[PBE] C54 titanium disilicide in Fddd, No. 70, +1.2% uniaxial strain along [100]: computed band gap = 0.0 eV [experimental value: unstrained TiSi2 (face-centred orthorhombic, Fddd): band gap 0 eV (a metal, no gap)]
[PBEsol] MoWZr in Imma, No. 74, +0.5% biaxial strain in the (001) plane: lattice constant a = 5.344 Å, lattice constant b = 5.391 Å, lattice constant c = 7.509 Å, density = 11.39 g/cm³, mean distance to the nearest neighbour = 2.818 Å, shortest distance from Mo to its first shell of neighbours = 2.670 Å